| Compound | Space group | Case | Functional | Result | measured |
|---|---|---|---|---|---|
| Hg$_2$ZnTe$_3$ | P3m1, #156 | - | Stillinger-Weber (force field) | V/N 31.8 Å^3/atom | - |
| TaNbO$_2$Se$_2$ | - | two-dimensional (2D) nanosheet | r²SCAN | ionization potential (IP) 6.18 eV | - |
| HfZrTiN$_3$ | P3m1, #156 | +0.5% strain applied along the [0001] axis | GGA-PBE | electronic DOS in a window of about ±0.2 eV centered on the Fermi energy 0.357 states/eV per atom; E(ε) − E(0) 0.271 meV atom⁻¹; uniaxial stress (+ tensile, − compressive) 1.553 GPa | - |
| LiVF$_6$ | P2$_1$/c, #14 | - | r²SCAN | net spin moment 0.00 μB per atom | - |
| tetragonal barium titanate | - | +0.8% strain applied along the [001] axis | HSE | theoretical min. direct gap 3.843 eV | unstrained BaTiO3 (tetragonal, P4mm): smallest direct gap = 3.05 eV (single crystal, 298 K, from k^2 extrapolation, optical absorption edge) |
| TbMn$_2$FeAl$_9$ | C2/m, #12 | - | GGA-PBE | V/N 15.1 Å^3/atom | - |
| Na$_2$CdSnS$_4$ | I$\bar{4}$2m, #121 | - | GGA-PBEsol | formation energy from the elements -0.78 eV/atom | - |
| ordered Sn$_{0.25}$Si$_{0.75}$ | P3m1, #156 | fixed GeSi$_3$ cell | LDA | C33 246.4 GPa; C44 36.65 GPa; Poisson's ratio ν$_H$ in the Hill approximation 0.340; polycrystalline P-wave velocity 6.620 km s⁻¹; isotropic aggregate V$_S$ 3.262 km s⁻¹; Debye temperature from elastic constants 401.4 K | - |